Y7Zr8N16 in #166; DFT (PBEsol); E_form -1.83 eV atom⁻¹
RbZnH2 in #127; r2SCAN+rVV10; E_form -0.08 eV atom⁻¹
Tl2Mg15Be15S32 in #3, spin-restricted; r2SCANh; E_form -1.30 eV atom⁻¹
GeAs in #15; r2SCANh; E_form -0.04 eV atom⁻¹
ZnV3O8 in #45; r2SCAN+U; E_form -2.27 eV atom⁻¹
BiTaO4 in #13; r2SCAN meta-GGA; E_form -2.40 eV atom⁻¹
SrTiTeO6 in P312; r2SCAN meta-GGA; E_form -2.46 eV atom⁻¹
YZrRe3Os in R3m; r2SCAN meta-GGA; E_form -0.29 eV atom⁻¹
Ta8InTe in #63; r2SCAN+rVV10; E_form 0.00 eV atom⁻¹
Cu2Be3B in #166; DFT (PBEsol); E_form -0.04 eV atom⁻¹
Rb2HgCd2Te4 in #46; r2SCAN+rVV10; E_form -0.74 eV atom⁻¹
CsBa2W2ReO12 in #13; r2SCAN meta-GGA; E_form -2.59 eV atom⁻¹
Zr3TaC4 in #65; r2SCAN meta-GGA; E_form -0.96 eV atom⁻¹
Ti7Al3B20 in P6/mmm; r2SCAN meta-GGA; E_form -0.78 eV atom⁻¹
Hf15TaGe16 in #8; r2SCAN meta-GGA; E_form -0.65 eV atom⁻¹
Mg8Ni12Ge4C in #160, spin-restricted; r2SCAN meta-GGA; E_form -0.25 eV atom⁻¹
VO2F in #19; r2SCAN+rVV10; E_form -2.67 eV atom⁻¹
CaCoSi2 in P21/m; r2SCAN meta-GGA; E_form -0.53 eV atom⁻¹
PrSm2TaO7 in #63; PBE0; E_form -3.48 eV atom⁻¹
Sc2MoSi2 in #127; r2SCAN meta-GGA; E_form -0.69 eV atom⁻¹
Gd4NiHf2O12 in #1; r2SCAN meta-GGA; E_form -3.29 eV atom⁻¹
Cu4SiP11 in #81; r2SCAN meta-GGA; E_form -0.12 eV atom⁻¹
LiWP in #59; r2SCAN meta-GGA; E_form -0.45 eV atom⁻¹
BaLa3Sc2Mg2Ge4H3 in #129; r2SCAN meta-GGA; E_form -0.77 eV atom⁻¹
Mg7Cd8Zn16SnTe32 in #8; HSEsol; E_form -0.62 eV atom⁻¹
IrBH in #129; r2SCAN meta-GGA; E_form 0.10 eV atom⁻¹
TiNb2B6 in R-3m; r2SCAN meta-GGA; E_form -0.83 eV atom⁻¹
Cu2NiAlS4 in #111; r2SCAN meta-GGA; E_form -0.65 eV atom⁻¹
FeTi3O7 in P-1; r2SCAN meta-GGA; E_form -2.96 eV atom⁻¹
Ca7Cu16PdO32 in #3; r2SCAN+U; E_form -1.35 eV atom⁻¹
Hf2ZrCN2 in #129; r2SCAN meta-GGA; E_form -1.68 eV atom⁻¹
Ta2Si2C5 in #164; r2SCAN meta-GGA; E_form -0.09 eV atom⁻¹